Compound & Space group & System & Method & Remark & Result \\
\hline
Ge$_5$Si & #5 & neutral Si monovacancy, 48 atoms/cell & GGA-PBEsol & - & computed occupied-unoccupied gap 0.089 eV \\
La$_2$Se$_3$ (lanthanum sesquiselenide) & #167 & P atom occupying a Se lattice site, P doping level: 8.33% & WC & - & computed occupied-unoccupied gap 0.353 eV \\
tetragonal indium monotelluride & - & - & optB88-vdW & - & computed occupied-unoccupied gap 0.069 eV \\
Ba$_5$Pd$_2$Sn & #69 & neutral Pd monovacancy (site 2 of 2), 32 atoms/cell & HSE & doubtful: the moment doesn't fit the electron count, so bands are partly filled on this k-mesh & computed occupied-unoccupied gap 0.000 eV; total magnetic moment per cell 1.497 Bohr magnetons; largest on-site spin moment 0.055 Bohr magnetons \\
chalcopyrite zinc tin arsenide & #122 & Ir atom occupying a Sn lattice site, Ir doping level: 25% & optB88-vdW & - & computed occupied-unoccupied gap 0.000 eV \\
N$_4$NbTa$_2$V & #187 & - & HISS & - & computed occupied-unoccupied gap 0.000 eV \\
O$_{14}$P$_4$SrV$_2$ & #2 & - & PBE0 & - & computed occupied-unoccupied gap 4.025 eV; largest on-site spin moment 1.651 Bohr magnetons \\
SrSi$_2$ (strontium disilicide) & #212 & - & MS2 & - & computed occupied-unoccupied gap 0.024 eV \\
high-pressure δ-vanadia & - & Rh atom occupying a vanadium lattice site, 1 out of 8 & HSE & - & computed occupied-unoccupied gap 1.188 eV; total magnetic moment per cell 2 Bohr magnetons; largest on-site spin moment 0.909 Bohr magnetons \\
Ga6P5Sb & P3m1 & Zn substituting for Ga (site 3 of 6), 1 in 18 & GGA-PBEsol & - & computed occupied-unoccupied gap 0.000 eV \\
In2Ga5P3Sb4 & Cm & O substituting for P (next to 4 In), 1 in 9 & HSE & - & computed occupied-unoccupied gap 0.000 eV \\
AgCu$_2$S$_4$Sb & #121 & - & r²SCAN & doubtful: the k-points may have missed a band edge, or a crossing of bands & computed occupied-unoccupied gap 0.016 eV \\
S$_3$SeSnZr & #44 & - & GGA-PBEsol & - & computed occupied-unoccupied gap 0.040 eV \\
AlGa$_5$Sb$_6$ & #25 & Zn atom occupying a Ga lattice site (site 2 of 3), 1 out of 10 & GGA-PBEsol & - & computed occupied-unoccupied gap 0.000 eV \\
ordered Cd$_{0.25}$Hg$_{0.75}$Te & #160 & neutral antisite Cd on the Te sublattice (site 4 of 4), 32 atoms/cell & HSE & - & computed occupied-unoccupied gap 0.157 eV \\
AlAsIn$_2$Sb$_2$ & #156 & neutral antisite Al on the Sb sublattice (site 3 of 4), 36 atoms/cell & GGA-PBEsol & - & computed occupied-unoccupied gap 0.000 eV \\